Simulation summary

Q: What does r2SCAN+rVV10 give for AcNd2Rb3S6 in C2/m, No. 12?
A: The m*h,b is 0.97 mₑ, the effective hole mass parallel to a is 0.97 mₑ and the effective mass of holes along c* is 4.0 mₑ.

Task: estimate the r2SCAN+rVV10 result for SnCs2Se2S in C2/m, No. 12.
Answer: m*h,b 0.93 mₑ, hole effective mass at 8 degrees from the direction perpendicular to the ab plane 4.1 mₑ and valence-band hole effective mass at an angle of 8° to a 11 mₑ

Task: estimate the r2SCAN+rVV10 result for Cs2RhBr5 in I4mm.
Answer: mh (∥ ab) 7.3 mₑ and hole eff. mass (c direction) 11 mₑ

Q: What does r2SCAN+rVV10 give for C10H17N3O4 in P21, No. 4?
A: The m*h,b is 8.9 mₑ and the effective hole mass parallel to a is 12 mₑ.

Task: estimate the r2SCAN+rVV10 result for InRb4I5 in I4, No. 79.
Answer: mh (∥ ab) 19 mₑ and hole eff. mass (c direction) 0.37 mₑ

Task: estimate the r2SCAN+rVV10 result for Sr2AlSbTe5 in Cmc21.
Answer: effective hole mass parallel to a 0.29 mₑ, hole eff. mass (c direction) 0.39 mₑ and m*h,b 1.1 mₑ

Q: What does r2SCAN give for KYMo2O8 in Pbcn?
A: The hole eff. mass (c direction) is 2.4 mₑ and the effective hole mass parallel to a is 2.8 mₑ.

Q: What does r2SCAN give for RhSe3O9 in Cc, No. 9?
A: The hole mass 9° off the bc-plane normal is 2.1 mₑ, the mh* (9° from c) is 3.2 mₑ and the m*h,b is 15 mₑ.

Task: estimate the r2SCAN+U result for Fe2LiOF5 in Pc, No. 7.
Answer: m*h,b 5.8 mₑ, valence-band hole effective mass at an angle of 10° to a 5.9 mₑ and hole effective mass at 10 degrees from the direction perpendicular to the ab plane 14 mₑ

Task: estimate the r2SCAN+rVV10 result for Cs3KIn2Cl6 in C2/m.
Answer: valence-band hole effective mass at an angle of 13° to a 2.2 mₑ, m*h,b 3.5 mₑ and hole effective mass at 13 degrees from the direction perpendicular to the ab plane 12 mₑ

Task: estimate the r2SCAN+U+rVV10 result for CrSrKCl6 in P-31c, No. 163.
Answer: mh (∥ ab) 12 mₑ and hole eff. mass (c direction) 5.2 mₑ

Task: estimate the r2SCAN+rVV10 result for CuKSe in Cmcm, No. 63.
Answer: hole eff. mass (c direction) 0.21 mₑ, m*h,b 6.0 mₑ and effective hole mass parallel to a 14 mₑ

Task: estimate the r2SCAN+rVV10 result for C14H10Br2CuN4 in P21/c, No. 14.
Answer: hole mass 19° off the bc-plane normal 7.0 mₑ, m*h,b 13 mₑ and mh* (19° from c) 16 mₑ

Task: estimate the r2SCAN+rVV10 result for C14H8O2 in P21/c, No. 14.
Answer: m*h,b 3.8 mₑ and mh* (3° from c) 10 mₑ

Task: estimate the r2SCAN result for Lu2Mo3O12 in P-421m.
Answer: mh (∥ ab) 36 mₑ

Q: What does r2SCAN+rVV10 give for C8H4O6U in C2/c?
A: The m*h,b is 1.0 mₑ, the effective hole mass parallel to a is 2.0 mₑ and the effective mass of holes along c* is 26 mₑ.

Q: What does r2SCAN give for Ge2O3F2 in P-1, No. 2?
A: The hole effective mass at 18 degrees from the direction perpendicular to the ab plane is 2.4 mₑ, the valence-band hole effective mass at an angle of 9° to a is 11 mₑ and the hole effective mass at 3° from the normal to the ac plane is 48 mₑ.

Task: estimate the r2SCAN+rVV10 result for InBiSr2Se5 in Cmc21, No. 36.
Answer: effective hole mass parallel to a 0.45 mₑ, hole eff. mass (c direction) 0.49 mₑ and m*h,b 3.3 mₑ

Q: What does r2SCAN+U give for Fe7O8 in P-1, No. 2?
A: The hole effective mass at 10° from the b axis is 3.3 mₑ and the hole effective mass along a direction 10° from [10−1] is 12 mₑ.

Task: estimate the r2SCAN result for BaCN2 (barium cyanamide) in Pnma, No. 62.
Answer: hole eff. mass (c direction) 0.94 mₑ, m*h,b 1.8 mₑ and effective hole mass parallel to a 4.0 mₑ

Q: What does r2SCAN give for Be2Na2F7 in C2/m, No. 12?
A: The m*h,b is 5.1 mₑ, the hole effective mass at 3 degrees from the direction perpendicular to the ab plane is 7.6 mₑ and the valence-band hole effective mass at an angle of 3° to a is 23 mₑ.

Task: estimate the r2SCAN+U result for W2FeTlO8 in P-3m1, No. 164.
Answer: mh (∥ ab) 9.7 mₑ and hole eff. mass (c direction) 2.3 mₑ

Q: What does r2SCAN+U give for VTiSrO5 in C2/c, No. 15?
A: The m*h,b is 1.8 mₑ, the hole effective mass along a direction 16° from [101] is 2.3 mₑ and the hole effective mass along a direction 12° from [10−1] is 6.2 mₑ.

Q: What does r2SCAN+rVV10 give for MgSrTl2Cl6 in R-3, No. 148?
A: The mh (∥ ab) is 3.8 mₑ and the hole eff. mass (c direction) is 2.0 mₑ.

Q: What does r2SCAN+rVV10 give for InLa2K3S6 in C2/m, No. 12?
A: The m*h,b is 2.0 mₑ, the valence-band hole effective mass at an angle of 2° to a is 2.0 mₑ and the hole effective mass at 2 degrees from the direction perpendicular to the ab plane is 4.9 mₑ.

Task: estimate the r2SCAN+rVV10 result for AuAt in C2/m, No. 12.
Answer: m*h,b 0.21 mₑ, hole effective mass at 17 degrees from the direction perpendicular to the ab plane 0.47 mₑ and valence-band hole effective mass at an angle of 17° to a 0.81 mₑ

Task: estimate the r2SCAN result for LaSe2F in Cm, No. 8.
Answer: m*h,b 0.45 mₑ, hole mass 15° off the bc-plane normal 0.57 mₑ and mh* (15° from c) 2.8 mₑ

Task: estimate the r2SCAN result for Na2PuS3 in C2/m.
Answer: m*h,b 0.58 mₑ, hole effective mass along a direction 5° from [101] 5.0 mₑ and hole effective mass along a direction 4° from [10−1] 5.7 mₑ

Q: What does r2SCAN give for MgZrN2 in I41/amd?
A: The mh (∥ ab) is 0.52 mₑ and the hole eff. mass (c direction) is 0.92 mₑ.

Q: What does r2SCAN+U give for gamma-V2LiO5?
A: The m*h,b is 21 mₑ.

Task: estimate the r2SCAN+rVV10 result for C14H8N2S2 in P21/c, No. 14.
Answer: m*h,b 0.74 mₑ and hole mass 17° off the bc-plane normal 0.90 mₑ

Q: What does r2SCAN+rVV10 give for C16H14K2N6O5 in C2, No. 5?
A: The m*h,b is 4.7 mₑ.